B3PW91 gives ordered Si₀.₅Ge₀.₅ [Imm2] (+2% biaxial strain parallel to (001)) (remark: doubtful: the step to a band edge, which was taken from another method's bands, may not hold here) a calculated minimum vertical band gap of 1.078 eV.
r2SCAN gives ordered Hf₀.₅Ti₀.₅O₂ [P2₁/c] a calculated minimum vertical band gap of 2.553 eV.